Calculated properties

At the r2SCAN meta-GGA level, Cu5NiAl6 (space group Cmmm, orthorhombic) shows a density of states within about 0.4 eV of the Fermi level of 0.203 states/eV per atom.
At the r2SCAN meta-GGA level, Lu5BiS4 (space group Immm) shows an energy of formation of -1.76 eV/atom.